According to r2SCAN ΔSCF on r2SCAN+rVV10 geometries, a C atom (bonded to H and 2 C; one of 5 alike) of intact adsorbed benzaldehyde on Mo(110), with half a layer of O in threefold hollows (2×1) (coverage 0.89 per nm²) (remark: not checked against measurements) has a core-level C 1s binding-energy shift (relative to C bonded to H and 2 C in gaseous benzaldehyde, a mean over 5 such atoms, after adding the adsorbate-free surface's work function) of -1.74 eV, an initial-state part of the C 1s shift (relative to C bonded to H and 2 C in gaseous benzaldehyde, a mean over 5 such atoms, after adding the adsorbate-free surface's work function) of 0.16 eV and a final-state (screening) part of the C 1s shift (relative to C bonded to H and 2 C in gaseous benzaldehyde, a mean over 5 such atoms, after adding the adsorbate-free surface's work function) of -1.90 eV.

According to PBEsol ΔSCF on r2SCAN+rVV10 geometries, a C atom (bonded to H and 2 C, and to W of the surface) of intact adsorbed Ru(EtCp)2 on bare W(110) slab (coverage 0.88 per nm²) (remark: not checked against measurements; partly dissociated, with a bond stretched by over 18%) has a carbon 1s core-electron binding energy plus the adsorbate-free surface's work function, relative to C bonded to H, 2 C and Ru in gas-phase bis(ethylcyclopentadienyl)ruthenium(II) (1.43, 1.43 and 2.18 Å from its heavy neighbours) of -1.13 eV.

According to PBEsol ΔSCF on r2SCAN geometries, antisite C on the Si sublattice neighboring antisite C on the Si sublattice in 4H-SiC (4H polytype, charge +2, on the Si site with 4 C at 1.88 to 1.89 Å, atom: C with 4 C at 1.49 to 1.85 Å, part of the defect) (remark: such values missed their lab check) has a C 1s core-level binding energy shift relative to the average over C sites in the perfect crystal of 4.13 eV.

At the HSE06 ΔSCF on r2SCAN+rVV10 geometries level, a C atom (in a molecule with no bond to the surface; bonded to 3 H and N; one of 6 alike) of intact adsorbed SiH(NMe2)3 on α-cristobalite SiO$_{2}$(101) surface with 4.9 single silanol groups per nm² (coverage 0.61 per nm²) (remark: not checked against measurements) shows a C 1s BE shift relative to C coordinated to 3 H and one N in tris(dimethylamino)silane (TDMAS) vapor of -0.29 eV.

At the HSE06 ΔSCF on r2SCAN+rVV10 geometries level, a C atom (bonded to 3 H and N; one of 6 alike) of intact adsorbed HfCp(NMe2)3 on pristine GaAs(110) (coverage 0.74 per nm²) (remark: not checked against measurements) shows a binding-energy shift of the C 1s photoelectron line from that of C with 3 H and one N as bonded neighbours in the gaseous HfCp(NMe2)3 precursor of -0.49 eV.

According to HSE06 ΔSCF on r2SCAN+rVV10 geometries, a C atom (in C5HF6O2, which has no bond to the surface; bonded to O and 2 C; one of 2 alike) of reacted hexafluoroacetylacetone (enol) (split into C5HF6O2 (with no bond to the surface) and H (on O)) on GaN(0001) slab with a mixed top termination of 75% Ga–OH and 25% Ga–H$_{2}$O (coverage 0.95 per nm²) (remark: not checked against measurements; the slab has an unscreened polarization field; the surface is metastable, as it has a lower form; other products may be lower; less sure, as electrons probably drifted into a level that the hole pulls down) has a core-level C 1s binding-energy shift (relative to C bonded to O and 2 C in gaseous Hhfac, a mean over 2 such atoms) of -2.17 eV.

According to PBEsol ΔSCF on r2SCAN+rVV10 geometries, a C atom (bonded to H and 2 C; one of 3 alike) of intact adsorbed pyridine on hydroxylated monoclinic HfO2(-111), with 2.3 terminal OH, 2.3 bridging OH and 2.3 H2O per nm² (coverage 0.76 per nm²) (remark: not checked against measurements) has a C 1s core-electron binding-energy shift relative to C bonded to H and 2 C in pyridine vapor, mean over 3 such atoms of -0.23 eV.

At the r2SCAN ΔSCF on r2SCAN+rVV10 geometries level, a C atom (bonded to 3 H and C) of intact adsorbed EtSH on uncovered (111) face of In$_{2}$O$_{3}$ in its bixbyite form (coverage 0.56 per nm²) (remark: not checked against measurements; at best metastable, as a reacted form is lower) shows a C 1s ΔBE vs. C bonded to 3 H and C in EtSH gas of -0.30 eV, an initial-state part of the C 1s shift (relative to C bonded to 3 H and C in gaseous EtSH) of 0.83 eV and a final-state (screening) part of the C 1s shift (relative to C bonded to 3 H and C in gaseous EtSH) of -1.13 eV.

According to PBEsol ΔSCF on r2SCAN+rVV10 geometries, a C atom (in C2H6Al; bonded to 3 H and Al; C-Al 1.95 Å) of the adsorbed product of the step O-H* + AlMe3 → O-AlMe2* + CH4 on (111) surface of TiN with a full oxygen overlayer where the next nitrogen layer would lie and hydrogen on every third oxygen atom (coverage 1.08 per nm²) (remark: not checked against measurements; an idealized termination; the product may have lower forms; the hole is probably overscreened in this small cell) has a ΔBE(C 1s) vs. C bonded to 3 H and Al in AlMe3(g) (adsorbate-free surface work function added) of -2.55 eV.

According to r2SCAN ΔSCF on r2SCAN+rVV10 geometries, a C atom (in C2H6In; bonded to 3 H and In; one of 2 alike) of the adsorbed product of the step O-H* + InMe3 → O-InMe2* + CH4 on ($\bar{1}$11)-oriented monoclinic ZrO$_{2}$ with a hydroxylated surface holding 2.3 terminal OH, 2.3 bridged OH and 2.3 H$_{2}$O per square nanometre (coverage 0.75 per nm²) (remark: not checked against measurements; the product may have lower forms) has a C 1s CLS (ref.: C bonded to 3 H and In in InMe3 gas) of -0.61 eV, an initial-state term of the C 1s BE shift, ref. C bonded to 3 H and In in gaseous InMe3 of 0.28 eV and a final-state contribution to the C 1s core-level shift vs. C bonded to 3 H and In in gas-phase InMe3 of -0.89 eV.

According to HSE06 ΔSCF, an added C atom (bonded to 1 C at 1.47 Å and 3 Si at 1.78 to 1.84 Å; 6.6 Å into the 4H-SiC from the interface at the Si face (0001) of 4H-SiC) at interstitial C (charge -2; 6.6 Å into the 4H-SiC from the interface at the Si face (0001) of 4H-SiC) in a stack of 4H-SiC/SiO$_{2}$ heterostructure formed on the polar faces (remark: atoms' shifts narrowly missed their lab check; one small model of the interface) has a ΔE$_{B}$(C 1s) relative to the mean E$_{B}$ inside the 4H-SiC without the defect of -1.78 eV.

According to PBEsol ΔSCF on r2SCAN+rVV10 geometries, a C atom (in C2H6N; bonded to 3 H and N; one of 2 alike) of reacted Sn(NMe2)4 (split into C6H18FN3Sn (with F from the slab, with no bond to the surface) and C2H6N (on Si)) on 2×1-reconstructed Si(100) slab with both atoms of every dimer singly F-terminated (coverage 0.85 per nm²) (remark: not checked against measurements; other products may be lower) has a shift in C 1s binding energy from that of C bonded to 3 H and N in tetrakis(dimethylamido)tin(IV) vapour of 0.12 eV.